DFT results

monoclinic ordered Sr0.5Ca0.5GeN [P21/m, No. 11] by DFT-PBEsol → heat of formation -0.70 eV per atom
monoclinic ordered CuAlSTe0.75Se0.25 [Pm, No. 6] by DFT (LDA) (remark: doubtful: it includes the strain energy of another functional's geometry) → heat of formation -0.54 eV per atom
hexagonal Hf6GeAs2 [P-62m, No. 189] by DFT-HSE06 (remark: doubtful: it includes the strain energy of another functional's geometry) → heat of formation -0.82 eV per atom
monoclinic ordered Ba0.5Ca1.5AuO2Cl [Pm, No. 6] by SevenNet-0 (machine-learned potential) → heat of formation -2.13 eV per atom